Formula & System & Functional & Remark & Magnitude of the vacuum-level offset between the two faces [eV] \\
\hline
t-Hf₀.₅Zr₀.₅O₂ (100) slab in vacuum (P42/nmc, 8 cation layers) & indexed on a 3.6 × 3.6 × 5.2 Å cell, Hf and Zr in alternate planes, with 1 H2O taken up on each face per 37 Å² cell & PBEsol on r²SCAN+rVV10 geometries & not checked against measurements; it may have no barrier to the lower form; sensitive to the arrangement of H; only metastable & 0.98 \\
isolated slab with 8 metal-atom layers built from bulk ferroelectric Pca21 HfO₂ in the (110) orientation & polar axis c, with 1 × (O replaced by NH) on each face per 36 Å² cell & LDA on r²SCAN+rVV10 geometries & not checked against measurements; sensitive to the arrangement of H & 0.01 \\
t-ZrO₂ (001) slab in vacuum (P42/nmc, 6 cation layers) & indexed on a 3.6 × 3.6 × 5.2 Å cell, with 2 × (O replaced by NH) on each face per 26 Å² cell & LDA on r²SCAN+rVV10 geometries & not checked against measurements; sensitive to the arrangement of H & 0.00 \\
isolated SnO₂(100) slab of 6 cation planes built from the α-PbO₂-like Pbcn phase & indexed on a 4.7 × 5.7 × 5.2 Å cell, with 2 HF taken up on each face per 30 Å² cell & r²SCAN on r²SCAN+rVV10 geometries & not checked against measurements; sensitive to the arrangement of H & 0.00 \\